First-principles data

crystal, case, method, remark, result
OH-terminated amorphous HfO2 (6.7 OH nm⁻²), "reaction [C4H9S]* + Hf(MeCp)2Me2 → Me* + [C4H9S]Hf(MeCp)2Me (Hf(MeCp)2Me2 = dimethylbis(methylcyclopentadienyl)hafnium) at a full inhibitor layer of butanethiol (bound by BuSH + OH* → C4H9S* + H2O; 3.3 per nm²), 1.19 nm² cell, gas at 10 Pa", transition-state theory on HSE06-D3(BJ)//r2SCAN+rVV10, not checked against measurements; an unconfirmed saddle; in the adsorbed product the ligand only bridges to the surface; one patch of a glass that a learned potential made; with estimated vibrations, "decadic logarithm of the reverse reaction rate constant, k in s⁻¹, at 250 °C 11.8"
bare W(110), "reaction HfCp(NMe2)3 → C11H22HfN3* + H* (by C-H scission; HfCp(NMe2)3 = (cyclopentadienyl)tris(dimethylamido)hafnium) at a full inhibitor layer of 1,3-dimethylimidazol-2-ylidene (bound by IMe → C5H7N2* + ½ H2; 3.4 per nm²), 1.48 nm² cell, gas at 10 Pa", transition-state theory on r2SCAN+rVV10, "not checked against measurements; a product has no bond to the surface, and might desorb; an unconfirmed saddle; with estimated vibrations", "decadic logarithm of the reverse reaction rate constant, k in s⁻¹, at 250 °C 3.2"
pristine Ru(0001), "reaction Ru(C6H6)(chd) → C12H13Ru* + H* (by C-H scission; Ru(C6H6)(chd) = (benzene)(1,3-cyclohexadiene)ruthenium) at a full inhibitor layer of acetylacetone (enol) (bound by Hacac → C5H7O2* + ½ H2; 2.5 per nm²), less one molecule per cell,, 1.57 nm² cell, gas at 10 Pa", transition-state theory on optB88-vdW//r2SCAN+rVV10, not checked against measurements; a spectator ligand has slipped on or left its metal; its electronic state is in doubt; with estimated vibrations, "decadic logarithm of the reverse reaction rate constant, k in s⁻¹, at 250 °C 7.7"
bare TiN(100) slab, "reaction RuO4 → RuO3* + O* at a full inhibitor layer of ethanethiol (bound by EtSH → C2H5S* + ½ H2; 5.0 per nm²), 1.78 nm² cell, gas at 10 Pa", transition-state theory on optB88-vdW//r2SCAN+rVV10, "not checked against measurements; from a constrained structure, not a true saddle; other bonds change too; the inhibitors move aside, over an unknown barrier; with estimated vibrations", "decadic logarithm of the reverse reaction rate constant, k in s⁻¹, at 250 °C 11.5; lg of the reactive collision probability at the surface at 250 °C 0.0"
bare Mo(110), "reaction MoO2Cl2 → MoOCl2* + O* at a full inhibitor layer of methanethiol (bound by MeSH → CH3S* + ½ H2; 7.8 per nm²), 1.54 nm² cell, gas at 10 Pa", transition-state theory on r2SCAN+rVV10, "not checked against measurements; from a constrained structure, not a true saddle; the top may be a constrained point on the way into the layer; with estimated vibrations", "decadic logarithm of the reverse reaction rate constant, k in s⁻¹, at 400 °C 2.3"
"dried a-SiO2 with strained, exposed Si sites and 1.4 free OH/nm²", "reaction HfCp(NMe2)3 → Hf(C5H5)(NMe2)2* + NMe2* (opening one of the surface's Si-O bonds; HfCp(NMe2)3 = (cyclopentadienyl)tris(dimethylamido)hafnium), 1.45 nm² cell, gas at 10 Pa", transition-state theory on HSE06-D3(BJ)//r2SCAN+rVV10, r2SCAN+rVV10 missed its lab check on sticking probabilities; a lower path may exist; an unconfirmed saddle; one patch of a glass that a learned potential made; the slab has a lower form; with estimated vibrations, "decadic logarithm of the reverse reaction rate constant, k in s⁻¹, at 250 °C -3.6; lg of the reactive collision probability at the surface at 250 °C 0.0"
pristine Cu(111), "reaction HfCp(NMe2)3 → C11H22HfN3* + H* (by C-H scission; HfCp(NMe2)3 = (cyclopentadienyl)tris(dimethylamido)hafnium) at a full inhibitor layer of butyl(dimethylamino)dimethylsilane (bound by SiMe2(nBu)(NMe2) → SiC8H20N* + ½ H2; 1.3 per nm²), 1.48 nm² cell, gas at 10 Pa", transition-state theory on r2SCAN+rVV10, "not checked against measurements; a product has no bond to the surface, and might desorb; with estimated vibrations", "decadic logarithm of the reverse reaction rate constant, k in s⁻¹, at 250 °C 12.6"
a-Si3N4 with 4.3 NH2/nm² and 4.3 NH/nm², "reaction N-H* + HfCp2Cl2 → N-Hf(C5H5)2Cl* + HCl (HfCp2Cl2 = dichlorobis(cyclopentadienyl)hafnium), 1.16 nm² cell, gas at 10 Pa", transition-state theory on ωB97M-V//r2SCAN+rVV10, r2SCAN+rVV10 missed its lab check on sticking probabilities; its edge-sharing tetrahedra may be unusually reactive; one patch of a glass that a learned potential made; the adsorbed by-product has given its proton to another atom; the slab has a lower form, "decadic logarithm of the reverse reaction rate constant, k in s⁻¹, at 250 °C 6.1"